Computed values

HSE06 hybrid DFT predicts that an extra hydrogen atom in an interstitial position near the boundary between HfO₂/SiO₂ and the (001) face of Si₀.₇₅Ge₀.₂₅ strained to match silicon (3.7 Å into the Si0.75Ge0.25 from interface 1, the upper (001) face of Si0.75Ge0.25 against SiO2, bonded to 2 Si at charge +1, bonded to 1 Si at charge -1) (remark: one site in one model; this method missed its lab check) has a vertical charge transition level above the Si₀.₇₅Ge₀.₂₅ VBM (charge +1 → 0) of 0.65 eV, an E_rel (q: +1 → 0, after the vertical transition) of 0.12 eV, a vertical charge transition level above the Si₀.₇₅Ge₀.₂₅ VBM (charge 0 → +1) of 0.41 eV, an E_rel (q: 0 → +1, after the vertical transition) of 0.12 eV and an offset ΔQ of the potential energy minima in the configuration coordinate diagram, +1/0 of 1.6 amu^½ Å.
HSE06 hybrid DFT predicts that a Ge vacancy near the interface of SiO2 on Si0.75Ge0.25(110) strained to Si (2.9 Å into the Si0.75Ge0.25 from interface 1, at a site bonded to 1 Ge + 3 Si) (remark: one site in one model; one charge is only metastable; the defect moves or rebonds away from this site; a nearby site is lower; a lower state of another sort isn't counted; not converged with the cell's size; this method missed its lab check; includes rebonding) has a vertical charge transition level above the Si₀.₇₅Ge₀.₂₅ VBM (charge +2 → +1) of -0.14 eV and an offset ΔQ of the potential energy minima in the configuration coordinate diagram, +2/+1 of 13.0 amu^½ Å.